DFT results

Formula; System; Functional; Average Ge–O bond distance to the ligand [Å]; Ge–O(H) bond length (avg.) [Å]; Mean Ge–O(H2O) bond length [Å]; Count of donated hydrogen bonds to outer-sphere water; Number of H-bonds accepted by the solute from the outer waters
[Ge(HO₂)(OH)₃(H₂O)] in aqueous solution; "trigonal bipyramidal, singlet, ligand bound by 1 O, protonated at O; ligand, in any protonation state: peroxide"; B3LYP-D4/C-PCM with 12 explicit outer waters; 1.878; 1.797; 2.082; 5; 5